According to HISS, Sc₃PdGa₂(101) (space group P4/mmm) (12.6 Å thick film) has a work function of 3.50 eV.
At the r2SCAN level, a sheet of VSb3Se8 (space group R-3m) (2 layers) shows a net magnetic moment of 0.16 μB/atom.
At the HSE06 level, CdZn₄Se₄Te(112̄0) (space group R3m) (6.1 Å thick film) shows a calculated smallest direct gap of 2.625 eV.
At the PBEsol level, a thin (100)-oriented layer of Ag₅Al₃ (thickness ≈ 9 Å, indexed as {103} in the underlying tetragonal cell, Pd substituted for the outermost Ag) (remark: doubtful) shows a density of states within about 0.2 eV of the Fermi level of 0.380 states/eV per atom.
At the PBEsol level, the Si_C defect (site 2 of 4) in W₂Mo₅C₇ (space group P6̄m2) (Si doping level: 4.76%) shows a density of states within about 0.4 eV of the Fermi level of 0.237 states/eV per atom.
According to PBEsol, the (11-20) surface of ZnReF6 (space group R-3) (7.8 Å film) has a net magnetic moment of 0.38 μB/atom.
According to HSE06, NbCoGe(001) (space group Pnma) (14.2 Å thick film) has a work function of 3.91 eV.
According to LDA, Ag substituting for Pd in BaPdCl4 (space group Pbcn) (1 in 4) has a net spin moment of the cell of 1 μB and a largest spin moment on one atom of 0.337 μB.
At the r2SCAN level, the Te_As defect in In₄N₂AsSb (space group Pmm2) (on 1 of 4 sublattice sites) shows a lattice constant a of 3.904 Å, a lattice constant b of 8.082 Å, a lattice constant c of 5.832 Å, a mean distance from the doped site to its 4 nearest neighbours of 2.816 Å and a change in volume per atom of 1.989 %.
At the r2SCAN level, the Hᵢ× defect in Cu₆InO₈Cl (space group Fm3̄m) (32-atom host supercell) shows a density of states within about 0.4 eV of the Fermi level of 0.436 states/eV per atom.
According to r2SCAN+rVV10, a neutral Se vacancy in ZrSSe (space group P63mc) (24-atom cell) (remark: doubtful: the moment doesn't fit the electron count, so bands are partly filled on this k-mesh) has a net spin moment of the cell of 1.761 μB and a largest spin moment on one atom of 0.235 μB.
According to PBEsol, the Zn_Au defect in Heusler ZrAu₂In (on 1 of 16 sublattice sites) (remark: doubtful) has a substitution energy of 0.92 eV.
According to PBEsol, Hf₂MoPd(110) (space group Fm3̄m) (4.6 Å thick film) has a surface energy of 2.09 J/m2.
At the HSE06 level, Cs₂AcYTe₄ (space group Imm2) (remark: doubtful: it includes the strain energy of another functional's geometry) shows an energy of mixing from CsAcTe2 and CsYTe2 in the P63/mmc structure of 14.30 meV/atom.
At the BEEF-vdW level, the Zr_Nb defect in NbVMo₆ (space group P4/mmm) (on 1 of 4 sublattice sites) shows a density of states within about 0.4 eV of the Fermi level of 0.598 states/eV per atom.
According to LDA, rocksalt InP has a density of states within about 0.4 eV of the Fermi level of 0.471 states/eV per atom.
At the r2SCAN level, the Ga_Ge defect (site 2 of 3) in Ca₂Cu₃AlGe₄ (space group P4̄m2) (Ga doping level: 5%) shows a lattice constant a of 4.043 Å, a lattice constant c of 10.80 Å, a mean distance from the doped site to its 4 nearest neighbours of 2.509 Å and a change in volume per atom of -0.131 %.
According to OFR2, the Zr_Nb defect (8-fold site) in Nb₆Si₅ (space group C2/c) (on 1 of 24 sublattice sites) has a density of states within about 0.4 eV of the Fermi level of 0.528 states/eV per atom.
According to HSE06, the P_O defect (site 7 of 8) in LaCuW₂O₈ (space group P1̄) (on 1 of 16 sublattice sites) has a calculated widest gap near the Fermi level of 1.627 eV, a calculated gap between filled and empty levels of 1.627 eV, a net spin moment of the cell of 1 μB and a largest spin moment on one atom of 0.408 μB.
According to r2SCAN+SOC, the (001) surface of Zr2Sn (space group Pnma) (9.1 Å film) (remark: doubtful: it includes the strain energy of another functional's geometry) has a surface energy of 1.76 J/m2.
According to HSE06, Cs₄SrCaMg₂Bi₄ (space group I4̄2m) has a formation energy of -0.69 eV/atom.
At the MS1 level, the Pt_Ni defect in Ni₃In (space group P6₃/mmc) (on 1 of 18 sublattice sites) shows a density of states within about 0.4 eV of the Fermi level of 0.621 states/eV per atom, a spin polarisation near the Fermi level of -36.72 % and a largest spin moment on one atom of 0.543 μB.
At the r2SCAN level, Ca₂LaZn₃(110) (space group P4/mmm) (10.2 Å thick film) shows a surface energy of 0.74 J/m2.
According to r2SCAN, the Vac_Rh× defect in HfZr₂Rh₂NiAl₃ (space group Cm) (27-atom host supercell) has a mean outward shift of the defect site's first shell of neighbours of -0.010 Å and a largest shift of a host atom of 0.078 Å.